Calculated properties

According to PET-MAD-S 1.6 (machine-learned potential), MgCuP in P63/mmc has a shear modulus (Hill average) of 24.28 GPa, a Young's modulus (Hill average) of 66.74 GPa, an elastic constant C11 of 189.2 GPa, an elastic constant C12 of 116.4 GPa, an elastic constant C13 of 34.63 GPa and an elastic constant C33 of 112.1 GPa.
At the PET-OMat-S (machine-learned potential) level, Ti4Rh8NiPd3 in I4/mmm shows a shear modulus (Hill average) of 108.2 GPa, a Young's modulus (Hill average) of 276.9 GPa, a highest zone-centre vibration of the computed cell of 243.8 cm⁻¹, an energy of mixing from TiRh2Ni and TiRh2Pd in the P4/mmm structure of 3.305 meV/atom, a Poisson's ratio (Hill average) of 0.280 and a longitudinal speed of sound in a polycrystal of 5.904 km/s.
At the PET-OMat-S (machine-learned potential) level, ordered Li₃PTe₁.₅Se₂.₅ in P1, triclinic shows a shear modulus (Hill average) of 9.22 GPa, a Young's modulus (Hill average) of 24.38 GPa, a highest zone-centre vibration of the computed cell of 411.9 cm⁻¹, an energy of mixing from Li3PSe4 and Li3PTe4 in the Pmn21 structure of 1.249 meV/atom, a Poisson's ratio (Hill average) of 0.321 and a longitudinal speed of sound in a polycrystal of 3.158 km/s.
At the PET-OMat-S (machine-learned potential) level, RbCaVI₆ (rubidium calcium vanadium iodide) in P312, trigonal shows a shear modulus (Hill average) of 3.51 GPa, a Young's modulus (Hill average) of 9.25 GPa, an elastic constant C11 of 19.01 GPa, an elastic constant C12 of 10.83 GPa, an elastic constant C13 of 5.97 GPa and an elastic constant C33 of 7.08 GPa.
At the PET-OMat-S+D3(BJ) (machine-learned potential) level, Te₂As₂S in R3̄m, rhombohedral shows a shear modulus (Hill average) of 24.58 GPa, a Young's modulus (Hill average) of 62.71 GPa, an elastic constant C11 of 115.5 GPa, an elastic constant C12 of 28.45 GPa, an elastic constant C13 of 22.33 GPa and an elastic constant C33 of 61.74 GPa.
At the MACE-MPA-0 (machine-learned potential) level, intermetallic MgLaYAl in F4̄3m, cubic shows a shear modulus (Hill average) of 30.44 GPa, a Young's modulus (Hill average) of 75.80 GPa, an elastic constant C11 of 71.36 GPa, an elastic constant C12 of 38.64 GPa, an elastic constant C44 of 46.08 GPa and a Poisson's ratio (Hill average) of 0.245.
According to DFT-PBEsol, Hg3ZnSe4 in I-42m has a shear modulus (Hill average) of 17.13 GPa, a Young's modulus (Hill average) of 46.53 GPa, an elastic constant C11 of 67.46 GPa, an elastic constant C12 of 48.21 GPa, an elastic constant C13 of 48.17 GPa and an elastic constant C33 of 67.18 GPa.
According to PET-OMat-S (machine-learned potential), intermetallic Pt₂NiCu₃ in C2/m, monoclinic has a shear modulus (Hill average) of 68.86 GPa, a Young's modulus (Hill average) of 183.4 GPa, a Poisson's ratio (Hill average) of 0.332, a longitudinal speed of sound in a polycrystal of 4.484 km/s, a transverse speed of sound in a polycrystal of 2.251 km/s and an elastic Debye temperature of 319.5 K.
According to Stillinger-Weber (force field), ordered Zn₀.₃₇₅Hg₀.₆₂₅Se₀.₅Te₀.₅ in P1, triclinic has a shear modulus (Hill average) of 19.63 GPa, a Young's modulus (Hill average) of 52.43 GPa, a highest zone-centre vibration of the computed cell of 295.2 cm⁻¹, an energy of mixing from Hg2SeTe and Zn2SeTe in the I-42m structure of 8.463 meV/atom, a Poisson's ratio (Hill average) of 0.336 and a longitudinal speed of sound in a polycrystal of 3.295 km/s.
At the PET-OMAD-S (machine-learned potential) level, intermetallic TaRh₂Al in P4/mmm, tetragonal shows a shear modulus (Hill average) of 102.6 GPa, a Young's modulus (Hill average) of 265.6 GPa, an elastic constant C11 of 365.6 GPa, an elastic constant C12 of 119.9 GPa, an elastic constant C13 of 159.9 GPa and an elastic constant C33 of 319.7 GPa.
According to PET-MAD-S 1.6 (machine-learned potential), Sr6Hg4Sn3Ge in C2 has a shear modulus (Hill average) of 20.83 GPa, a Young's modulus (Hill average) of 52.26 GPa, a highest zone-centre vibration of the computed cell of 154.1 cm⁻¹, an energy of mixing from Sr3Hg2Sn2 and Sr3Hg2Ge2 in the Immm structure of 4.961 meV/atom, a Poisson's ratio (Hill average) of 0.255 and a longitudinal speed of sound in a polycrystal of 3.113 km/s.
At the PET-OMat-S (machine-learned potential) level, NiAu5 in C2/m shows a shear modulus (Hill average) of 17.28 GPa, a Young's modulus (Hill average) of 49.81 GPa, a Poisson's ratio (Hill average) of 0.441, a longitudinal speed of sound in a polycrystal of 3.093 km/s, a transverse speed of sound in a polycrystal of 1.002 km/s and an elastic Debye temperature of 132.6 K.
According to PET-OMat-S (machine-learned potential), Au3Ag2 in I4/mmm has a shear modulus (Hill average) of 20.06 GPa, a Young's modulus (Hill average) of 56.86 GPa, an elastic constant C11 of 147.8 GPa, an elastic constant C12 of 85.54 GPa, an elastic constant C13 of 107.4 GPa and an elastic constant C33 of 132.0 GPa.
According to PET-OMat-S (machine-learned potential), ordered Si₀.₇₅Ge₀.₂₅C in Amm2, orthorhombic has a shear modulus (Hill average) of 140.3 GPa, a Young's modulus (Hill average) of 335.7 GPa, an energy of mixing from SiC and GeC in the P42/mnm structure of 11.38 meV/atom, a Poisson's ratio (Hill average) of 0.196, a Vickers hardness (empirical estimate) of 21.19 GPa and a longitudinal speed of sound in a polycrystal of 9.969 km/s.
At the PET-OMAD-S (machine-learned potential) level, ordered YSn₀.₇₅Si₁.₂₅ in C2, monoclinic shows a shear modulus (Hill average) of 16.47 GPa, a Young's modulus (Hill average) of 45.79 GPa, a highest zone-centre vibration of the computed cell of 411.1 cm⁻¹, a Poisson's ratio (Hill average) of 0.390, a longitudinal speed of sound in a polycrystal of 4.161 km/s and a transverse speed of sound in a polycrystal of 1.767 km/s.
At the SevenNet-0 (machine-learned potential) level, Li₂NbVSe₄ (lithium niobium vanadium selenide) in P6̄m2, hexagonal shows a shear modulus (Hill average) of 24.86 GPa, a Young's modulus (Hill average) of 64.02 GPa, an elastic constant C11 of 94.93 GPa, an elastic constant C12 of 45.03 GPa, an elastic constant C13 of 21.94 GPa and an elastic constant C33 of 88.69 GPa.
According to MACE-MPA-0 (machine-learned potential), intermetallic IrCuZnGa in I4̄m2, tetragonal has a shear modulus (Hill average) of 50.07 GPa, a Young's modulus (Hill average) of 136.2 GPa, an elastic constant C11 of 211.2 GPa, an elastic constant C12 of 125.5 GPa, an elastic constant C13 of 148.3 GPa and an elastic constant C33 of 197.1 GPa.
At the DFT-PBEsol level, CsCaSbCl₆ in P312, trigonal shows a shear modulus (Hill average) of 4.37 GPa, a Young's modulus (Hill average) of 11.78 GPa, an elastic constant C11 of 24.00 GPa, an elastic constant C12 of 15.34 GPa and an elastic constant C13 of 9.23 GPa.
At the PET-OMat-S (machine-learned potential) level, intermetallic MgPt₃ in Pm3̄m, cubic shows a shear modulus (Hill average) of 63.09 GPa, a Young's modulus (Hill average) of 169.5 GPa, an elastic constant C11 of 228.3 GPa, an elastic constant C12 of 156.5 GPa, an elastic constant C44 of 92.00 GPa and a Poisson's ratio (Hill average) of 0.343.
At the PET-OMAD-S (machine-learned potential) level, Zr₂NbSi₂ (zirconium niobium silicide) in P4/mbm, tetragonal shows a shear modulus (Hill average) of 78.19 GPa, a Young's modulus (Hill average) of 197.7 GPa, an elastic constant C11 of 244.9 GPa, an elastic constant C12 of 103.1 GPa, an elastic constant C13 of 97.20 GPa and an elastic constant C33 of 186.6 GPa.
According to PET-MAD-S 1.6 (machine-learned potential), W2B2C in Imm2 has a shear modulus (Hill average) of 112.3 GPa, a Young's modulus (Hill average) of 300.7 GPa, a highest zone-centre vibration of the computed cell of 790.8 cm⁻¹, a Poisson's ratio (Hill average) of 0.339, a longitudinal speed of sound in a polycrystal of 5.741 km/s and a transverse speed of sound in a polycrystal of 2.834 km/s.
At the SevenNet-0 (machine-learned potential) level, Ba2CaLa3Ge3Sn3 in C2 shows a shear modulus (Hill average) of 12.09 GPa, a Young's modulus (Hill average) of 32.82 GPa, a highest zone-centre vibration of the computed cell of 131.6 cm⁻¹, an energy of mixing from CaLaGeSn and BaLaGeSn in the Amm2 structure of 10.14 meV/atom, a Poisson's ratio (Hill average) of 0.357 and a longitudinal speed of sound in a polycrystal of 3.106 km/s.
According to PET-MAD-S 1.6 (machine-learned potential), Sc₈AgAu₃Hg₂Al₂ in Cm, monoclinic has a shear modulus (Hill average) of 33.97 GPa, a Young's modulus (Hill average) of 90.11 GPa, a highest zone-centre vibration of the computed cell of 288.7 cm⁻¹, an energy of mixing from Sc4Ag2HgAl and Sc4Au2HgAl in the R-3m structure of -0.800 meV/atom, a Poisson's ratio (Hill average) of 0.326 and a longitudinal speed of sound in a polycrystal of 4.104 km/s.
According to MACE-MPA-0+D3(BJ) (machine-learned potential), CdHg2Se3 in Cc has a shear modulus (Hill average) of 10.50 GPa, a Young's modulus (Hill average) of 29.15 GPa, a Poisson's ratio (Hill average) of 0.388, a longitudinal speed of sound in a polycrystal of 2.855 km/s, a transverse speed of sound in a polycrystal of 1.220 km/s and an elastic Debye temperature of 132.9 K.